Calculated properties

Crystal, Symmetry, Theory, Result
La2Ir4Ga3Ge, P-4m2, r²SCAN, imaginary part of the interband dielectric function at 3 eV 14; imaginary part of the interband dielectric function at 5 eV 8.0
Ca7Sn2GeN2, Cmmm, r²SCAN, imaginary part of the interband dielectric function at 0.5 eV 14; imaginary part of the interband dielectric function at 0.75 eV 4.2; imaginary part of the interband dielectric function at 1 eV 4.8; imaginary part of the interband dielectric function at 1.25 eV 6.7; imaginary part of the interband dielectric function at 1.5 eV 15; imaginary part of the interband dielectric function at 2 eV 11